DFT results

* TiN (space group Fm-3m, cubic), in shear on (110) along [1-10], other stresses relaxed: DFT (r2SCAN) Ti-N bond length (most elongated bond of this type) under a shear strain of 0% 2.116 Å, Ti-N bond length (most elongated bond of this type) under a shear strain of 1.4% 2.131 Å, Ti-N bond length (most elongated bond of this type) under a shear strain of 3.5% 2.155 Å, Ti-N bond length (most elongated bond of this type) under a shear strain of 7% 2.200 Å, Ti-N bond length (most elongated bond of this type) under a shear strain of 10.5% 2.249 Å